First-principles data

the ZnSr2AsP(010) surface in Cmc21, No. 36 (top layer Sr, then P) was studied in r2SCAN+rVV10, where its energy of the lowest unoccupied surface state below the CBM equals 0.20 eV and its average surface stress (f_xx + f_yy)/2 (positive in tension) equals 0.0 N/m.
the Sn2NiMgLa(001) surface in P4/nmm, No. 129 (top layer 2 Mg, then Sn and, on the other side, top layer Sn, then La) was studied in r2SCAN meta-GGA, where its mean E_surf equals 1.13 J m-2 and its mean surface stress (f_xx + f_yy)/2 (tension positive) equals 1.0 N/m.
Within r2SCAN meta-GGA, v_Se–Mo_W in 2H-WSe2 is found to have a minimum computed energy of the pair at 4.14 Å relative to the pair at its shortest separation (total charge 0) of -0.01 eV, a minimum computed energy of the pair at 4.81 Å relative to the pair at its shortest separation (total charge 0) of -0.03 eV and a minimum computed energy of the pair at 5.28 Å relative to the pair at its shortest separation (total charge 0) of -0.05 eV.
A randomly mixed alloy of Ir0.492Rh0.508 in Fm-3m, No. 225 was studied in r2SCAN meta-GGA, where its volume equals 14 Å³ per atom.
AgTaS3 in Cmcm was studied in r2SCAN with HSE06 band edges, where its Fermi-level limit for hole doping measured upward from the top of the valence band equals -0.23 eV and its n-type doping limit below the CBM equals -0.04 eV.
the Ga2Mg6N(110) surface in Fm-3m, No. 225 (top layer half a plane of Mg, then Mg2Ga2N) was studied in r2SCAN meta-GGA, where its change in distance of the outermost Mg atoms from the slab midplane on relaxation equals -0.20 angstrom.
The point defect Ho_Lu in β-Lu2Si2O7 (at the chemical potential limit most favorable to the defect) was studied in r2SCAN with HSE06 band edges, where its formation energy with the Fermi level at midgap equals 0.03 eV.
The neutral point defect v_Sr in SrMgS2O8 in R-3, No. 148 (strontium chemical potential at its upper limit) was studied in r2SCAN meta-GGA, where its E_f equals 11.8 eV.
Within r2SCAN with HSE06 band edges, the point defect Se_P in PbHgP14 in Pnma, No. 62 (8d (0.14, 0.05, 0.14), at the defect's most favourable chemical potentials) (remark: further charges may be stable) is found to have a charge-state +1 formation energy (E_F at the VB maximum) of -0.26 eV, a charge-state 0 formation energy (E_F at the VB maximum) of 1.23 eV and a charge-state -1 formation energy (E_F at the VB maximum) of 2.69 eV.
Within HSE06 hybrid DFT, the point defect N_O in Tm4O7BCl in P21/c, No. 14 (Wyck. 4e, frac. coords [0.27, 0.11, 0.96]) (remark: 4f levels left out) is found to have a (+2/+1) charge transition level above the VBM of 1.13 eV, a (+2/+1) charge transition level below the CBM of 5.40 eV, a (+1/0) charge transition level above the VBM of 1.57 eV, a (+1/0) charge transition level below the CBM of 4.96 eV, a (0/-1) charge transition level above the VBM of 2.37 eV and a (0/-1) charge transition level below the CBM of 4.16 eV.
the C5H5CoN5O3(100) surface in P-1, No. 2 (top layer half a plane of H, then half a plane of N, C, H, C, half a plane of C, H, C, N, O, C, half a plane of N, half a plane of H and N) was studied in r2SCAN+rVV10, where its change in distance of the outermost H atoms from the slab midplane on relaxation equals 0.09 angstrom.
A randomly mixed alloy of ScSb0.5As0.5 in Fm-3m, No. 225 was studied in r2SCAN+rVV10, where its volume equals 23 Å³ per atom.
The point defect v_S in WCoLa3O6S3 in P63/m, No. 176 (at the chemical potential limit most favorable to the defect) was studied in r2SCAN with HSE06 band edges (remark: further charges may be stable), where its charge-state +2 formation energy (E_F at the VB maximum) equals -0.86 eV, its charge-state +1 formation energy (E_F at the VB maximum) equals -0.52 eV and its charge-state 0 formation energy (E_F at the VB maximum) equals 0.56 eV.
Within r2SCAN+rVV10, the (110) surface of MgTe in F-43m (ending in MgTe over MgTe) is found to have a change in distance of the outermost Te atoms from the slab midplane on relaxation of 0.18 angstrom and a change in distance of the outermost Mg atoms from the slab midplane on relaxation of -0.53 angstrom.
Ta2Te2Se in C2/m, No. 12 was studied in r2SCAN+rVV10, where its volume equals 25 Å³ per atom.
The (031) surface of RbLi6(BO3)2F in Pnma (ending in 0.5 F (out of Li2B2O2F) over half a plane of Rb, 0.5 Li (out of 2 Li), 1.5 Li (out of 2 Li), half a plane of Rb, O, LiO, O, Li2B2O2F0.5 (out of Li2B2O2F) and LiO, from the bulk band edges) was studied in HSE06 hybrid DFT, where its CBM depth below vacuum equals -0.1 eV.
Within HSE06 hybrid DFT, N on O's site next to Y on Zr's site in monoclinic ZrO2 in P21/c is found to have an E_bind (N_O[+5] + Y_Zr[-1] → (N_O-Y_Zr)[+4], positive = bound) of 1.10 eV, an E_bind (N_O[+4] + Y_Zr[-1] → (N_O-Y_Zr)[+3], positive = bound) of 1.00 eV, an E_bind (N_O[+2] + Y_Zr[-1] → (N_O-Y_Zr)[+1], positive = bound) of 0.58 eV and an E_bind (N_O[-1] + Y_Zr[-1] → (N_O-Y_Zr)[-2], positive = bound) of -0.34 eV.
Within r2SCAN with HSE06 band edges, the point defect Ni_Mg in ordered Mg0.75Hg0.25O in Cmmm, No. 65 (2a (0, 0, 0)) is found to have a (+2/+1) charge transition level above the VBM of 0.97 eV, a (+2/+1) charge transition level below the CBM of 1.18 eV, a (+1/0) charge transition level above the VBM of 1.27 eV and a (+1/0) charge transition level below the CBM of 0.87 eV.
the monoclinic ZnSiO3 pyroxene(110) surface (top layer O, then Zn) was studied in r2SCAN meta-GGA, where its calculated surface bandgap E_g equals 3.49 eV.
Within r2SCAN meta-GGA, the ZrRb2F6(0001) surface in P-3m1, No. 164 (top layer Rb, then 3 F, from the bulk band edges) is found to have a CBM depth below vacuum of 0.9 eV.
Nickel hopping between interstitial positions in bixbyite Y2O3 (neutral charge state) was studied in RPA+ on HSE06's orbitals (remark: this method missed its lab check), where its 3D migration barrier equals 1.53 eV.
Within r2SCAN+rVV10, the (311) surface of Pb7SnTe8 in Fm-3m (ending in half a plane of Pb over 4 Te) is found to have a mean E_surf of 0.44 J m-2 and a mean surface stress (f_xx + f_yy)/2 (tension positive) of 0.1 N/m.
the Mn3B2O6(001) surface in Pnnm, No. 58 (top layer Mn, then 2 O, from the bulk band edges) was studied in HSE06 hybrid DFT, where its CBM depth below vacuum equals 1.2 eV.
Within r2SCAN with HSE06 band edges, the point defect Al_Sn in ordered Sn0.875Ge0.125O2 in Immm, No. 71 (2a (0, 0, 0)) (remark: further charges may be stable) is found to have a number of unpaired electrons in the 0 charge state of 1 and a number of unpaired electrons in the -1 charge state of 0.00.